ordered Sr0.5Ca0.5Ir2Ge2 in Cmmm, biaxially strained by +1.5% in the (001) plane by HSE => calculated band-gap energy 0.00 eV
NbHfCN in R3m by HSE => calculated band-gap energy 0.00 eV
SnGe2Si2 in Imm2 by optPBE-vdW => calculated band-gap energy 0.00 eV
ordered ScHf0.5Zr0.5Ti2Sb2 in Amm2 by HSE => calculated band-gap energy 0.00 eV